Computed values

r2SCANh predicts that Sr2BN2H [Cmcm] has a calculated band gap of 3.22 eV.
an optimally tuned hybrid with spin-orbit coupling gives PbB4O7 (lead tetraborate) [Pmn21] a calculated band gap of 6.16 eV.
DD-r2SCANH with spin-orbit coupling gives RbNi(SeH)Se [Fmm2] a calculated band gap of 1.47 eV.
PBE gives InBr3 (indium(III) bromide) [C2/m] a calculated band gap of 2.63 eV.
HSEsol predicts that KGeTaO5 [Pna21] has a calculated band gap of 5.76 eV.
HSE06 predicts that Li3ScO3 [Pm-3m] has a calculated band gap of 3.51 eV.
HSE06 gives LaThI6 [Pm] a calculated band gap of 0.00 eV.
HSE06 predicts that Zn2HfTiN4 [Pm] has a calculated band gap of 2.66 eV.